formula & space group & case & method & remark & result \\
\hline
BAl$_{4}$P$_{4}$As & I$\bar{4}$, tetragonal & - & GFN1-xTB (tight binding) & - & lowest optical phonon at the zone centre (negative if imaginary) 118.0 cm⁻¹ \\
ordered Mg$_{0.25}$Zn$_{0.75}$Ni & P4/mmm, tetragonal & - & MACE-MPA-0 (machine-learned potential) & - & formation energy -0.2 eV/atom \\
V3PdCu & I4mm & -3% biaxial strain in the (001) plane & GGA-PBEsol & - & volume 13 Å³/atom \\
BaAgNiAl$_{5}$ & C2/m, monoclinic & uniaxial strain ε = -0.75% along [010] & PET-MAD-S 1.6 (machine-learned potential) & - & volume 19 Å³/atom \\
TiPSe & Immm, orthorhombic & - & vdW-DF2 & doubtful: it includes the strain energy of another functional's geometry & formation energy -0.7 eV/atom \\
Rh4Co4Hg4Al3Ga & P-43m & at 6 GPa & r²SCAN & doubtful: the average over energy may be far from the value at the Fermi level itself, and can even change the other way & density of states within about 0.4 eV of the Fermi level 0.565 states/eV per atom \\
InGeP & Cm, monoclinic & - & GGA-PBEsol & - & formation energy 0.1 eV/atom \\
In2Al5As4P3 & R3m & - & PET-OMat-S (machine-learned potential) & - & formation energy -0.4 eV/atom \\
MoW$_{2}$Se$_{4}$Te$_{2}$ & P3m1, trigonal & - & r2SCAN+rVV10 & - & volume 23 Å³/atom \\
Zr4Ir2Co & R-3m & -1% biaxial strain in the (0001) plane & PBEsol+DMFT & - & theoretical band gap 0.0 eV \\
NpAlGa & P6/mmm, hexagonal & - & TM & doubtful & net magnetic moment 0.2 μB/atom \\
ZrSn$_{2}$PtS$_{8}$ & P3m1, trigonal & uniaxial strain ε = +1% along [1$\bar{1}$00] & r2SCAN+rVV10 & - & lattice constant a 3.658 Å; lattice constant c 22.86 Å; density 4.922 g/cm³; mean distance to the nearest neighbour 2.523 Å; shortest distance from S to its first shell of neighbours 2.409 Å; longest distance from S to its first shell of neighbours 2.578 Å \\
Fe$_{2}$IrAl$_{3}$ & P4/mmm, tetragonal & - & PBEsol+DMFT & - & theoretical band gap 0.0 eV \\
Cd$_{7}$ZnS$_{6}$Se$_{2}$ & P3m1, trigonal & - & Stillinger-Weber (force field) & - & bulk modulus 62 GPa \\
Mo4NiGaS8 & F-43m & - & TM & doubtful: it includes the strain energy of another functional's geometry & formation energy -0.8 eV/atom \\
C$_{24}$H$_{15}$NF$_{6}$O$_{8}$S$_{8}$ & P$\bar{1}$, triclinic & - & HSE06+D3(BJ) & - & theoretical band gap 0.7 eV \\
Au$_{2}$MgSiS$_{3}$Se & Cm, monoclinic & - & evGW0@r2SCAN & - & onset of strong absorption (10 per μm) 2.996 eV; reflectance at 589 nm 21.70 %; refractive index at 589 nm 2.744; extinction coefficient at 589 nm 0.000; refractive index at 193 nm 2.234; extinction coefficient at 193 nm 1.597 \\
LaLuAsBi & R3m, rhombohedral & ε$_{biax}$ = +1.5% in the (0001) plane & GGA-PBEsol & - & density of states within about 0.2 eV of the Fermi level 0.175 states/eV per atom; mean Fermi velocity 5.707 10⁵ m/s; energy relative to the unstrained cell 3.405 meV/atom; mean in-plane stress, positive in tension 1.344 GPa \\
Ag$_{2}$CuInS$_{4}$ & I$\bar{4}$2m, tetragonal & ε$_{biax}$ = +1.6% in the (001) plane & GGA-PBEsol & doubtful: the average over energy may be far from the value at the Fermi level itself, and can even change the other way & density of states within about 0.2 eV of the Fermi level 0.677 states/eV per atom \\
Cr$_{3}$Co & Pm$\bar{3}$n, cubic & - & PET-OMat-S (machine-learned potential) & without LO-TO splitting & highest zone-center phonon frequency 277 cm-1 \\
VFe$_{2}$ & I4/mmm, tetragonal & - & RPA@PBEsol & doubtful: it includes the strain energy of another functional's geometry & formation energy -0.1 eV/atom \\
Zr2MnNi2 & Immm & - & r²SCAN & - & density of states within about 0.2 eV of the Fermi level 0.969 states/eV per atom; spin polarisation near the Fermi level -16.93 %; largest spin moment on one atom 3.597 μB \\
Mg$_{5}$CoNi$_{2}$O$_{8}$ & P4/mmm, tetragonal & - & HSE & not the ground state & theoretical band gap 2.6 eV \\
NbS & P$\bar{6}$m2, hexagonal & uniaxial strain ε = +0.75% along [1$\bar{1}$00] & HSE & - & density of states within about 0.2 eV of the Fermi level 0.514 states/eV per atom; mean Fermi velocity 6.779 10⁵ m/s; energy relative to the unstrained cell 0.652 meV/atom; uniaxial stress, positive in tension 1.778 GPa \\